Calculated properties

Sr₂CdP₂ [Cmc2₁]
functional: PBEsol
polycrystalline transverse sound velocity: 2.601 km/s
Debye characteristic temperature from elastic data: 289.6 K

Fe₃RuAl₈ [Immm]
functional: PBEsol
remark: doubtful: it relaxed to a cell whose proportions differ from the given one's by over 8%
polycrystalline transverse sound velocity: 4.686 km/s
Debye characteristic temperature from elastic data: 659.1 K

InAl₂P₂Sb [I4̄m2]
functional: PBEsol
polycrystalline transverse sound velocity: 2.979 km/s
Debye characteristic temperature from elastic data: 339.1 K

PbZn₃TeSe₂S [Pm]
functional: MACE-MPA-0 (machine-learned potential)
polycrystalline transverse sound velocity: 1.425 km/s
Debye characteristic temperature from elastic data: 158.9 K

FePb₂ [I4/mcm]
functional: r2SCAN
polycrystalline transverse sound velocity: 1.516 km/s
Debye characteristic temperature from elastic data: 177.7 K

Ca₂La₂Zn [Cmcm]
functional: SevenNet-0 (machine-learned potential)
polycrystalline transverse sound velocity: 1.428 km/s
Debye characteristic temperature from elastic data: 147.4 K

PbCrF₆ [R3̄]
functional: PBEsol
polycrystalline transverse sound velocity: 1.422 km/s
Debye characteristic temperature from elastic data: 186.7 K

Fr₂CuAgS₄ [Amm2]
functional: PBEsol
polycrystalline transverse sound velocity: 0.999 km/s
Debye characteristic temperature from elastic data: 101.1 K

Ge₄Se₃S [Cm]
functional: r2SCAN
polycrystalline transverse sound velocity: 1.316 km/s
Debye characteristic temperature from elastic data: 143.1 K

Ba₂CaS₃ [Immm]
functional: PBEsol
polycrystalline transverse sound velocity: 2.683 km/s
Debye characteristic temperature from elastic data: 289.8 K

K₃Bi₃Te₂SSe₃ [Cm]
functional: PET-MAD-S 1.6 (machine-learned potential)
polycrystalline transverse sound velocity: 1.783 km/s
Debye characteristic temperature from elastic data: 185.2 K

Mg2Hg2TeSe3 [Cm]
functional: SevenNet-0 (machine-learned potential)
polycrystalline transverse sound velocity: 1.505 km/s
Debye characteristic temperature from elastic data: 161.7 K

Ag₂Al₂SeS₃ [C2]
functional: PBEsol
polycrystalline transverse sound velocity: 2.149 km/s
Debye characteristic temperature from elastic data: 259.6 K

V2Ru2CoPt3 [Fmmm]
functional: PBEsol
polycrystalline transverse sound velocity: 3.469 km/s
Debye characteristic temperature from elastic data: 483.4 K

MgZnCdSe₃ [P1]
functional: PBEsol
polycrystalline transverse sound velocity: 1.968 km/s
Debye characteristic temperature from elastic data: 223.9 K

Mg₂Sc₂N₂SO [I4/mmm]
functional: HISS
polycrystalline transverse sound velocity: 5.703 km/s
Debye characteristic temperature from elastic data: 815.0 K

Ta₅Mo [Cmmm]
functional: PBEsol
polycrystalline transverse sound velocity: 2.046 km/s
Debye characteristic temperature from elastic data: 265.6 K

CsNaIn₂O₂ [Cm]
functional: PBEsol
polycrystalline transverse sound velocity: 1.569 km/s
Debye characteristic temperature from elastic data: 179.3 K

Be₂HgZnSe₄ [Cm]
functional: PBEsol
polycrystalline transverse sound velocity: 2.240 km/s
Debye characteristic temperature from elastic data: 270.3 K

KInSTe [Cc]
functional: PBEsol
polycrystalline transverse sound velocity: 1.368 km/s
Debye characteristic temperature from elastic data: 141.8 K

AuCu [Pmmn]
functional: r2SCAN
polycrystalline transverse sound velocity: 1.397 km/s
Debye characteristic temperature from elastic data: 192.5 K

Zr₂TeS [Pmc2₁]
functional: PBEsol
polycrystalline transverse sound velocity: 2.612 km/s
Debye characteristic temperature from elastic data: 311.3 K

ScIn2AlN4 [P2/m]
functional: PBEsol
polycrystalline transverse sound velocity: 4.204 km/s
Debye characteristic temperature from elastic data: 622.3 K

Na₂In₂TeSe₃ [C2]
functional: PBEsol
polycrystalline transverse sound velocity: 1.221 km/s
Debye characteristic temperature from elastic data: 129.7 K

CrPt₂ [Immm]
functional: PBEsol
remark: not the ground state; doubtful
polycrystalline transverse sound velocity: 2.920 km/s
Debye characteristic temperature from elastic data: 404.4 K

Y₂TaVO₈ [I4̄m2]
functional: PET-OMAD-S (machine-learned potential)
polycrystalline transverse sound velocity: 2.932 km/s
Debye characteristic temperature from elastic data: 408.9 K

VCr₇ [Pm3̄]
functional: SevenNet-0 (machine-learned potential)
polycrystalline transverse sound velocity: 2.892 km/s
Debye characteristic temperature from elastic data: 424.6 K

Be₂Hg₂SeS₃ [Pm]
functional: PBEsol
polycrystalline transverse sound velocity: 2.197 km/s
Debye characteristic temperature from elastic data: 271.0 K

ScInTe₃ [P2₁/m]
functional: optB88-vdW
polycrystalline transverse sound velocity: 1.540 km/s
Debye characteristic temperature from elastic data: 157.2 K

ScGaAl₃As₅ [Imm2]
functional: PBEsol
polycrystalline transverse sound velocity: 1.862 km/s
Debye characteristic temperature from elastic data: 218.5 K

La₂RuGe [Amm2]
functional: HSE06
polycrystalline transverse sound velocity: 1.767 km/s
Debye characteristic temperature from elastic data: 200.9 K

Bi2O2Te [Fmmm]
functional: PBEsol
polycrystalline transverse sound velocity: 1.998 km/s
Debye characteristic temperature from elastic data: 245.0 K